rev-vdW-DF2 predicts that the band of the Ge-H stretch of GeH bonded to Ge and two Si (one mode per cell) at the reacting site before the step Cl* + H* → HCl(g) (at two bonded surface atoms (Ge-Cl and Ge-H)) on Si(110) covered with hydrogen except at the reacting site (1.3 nm² supercell) (remark: not checked against measurements) has an infrared intensity per cell for polarization perpendicular to the surface of 11 km/mol.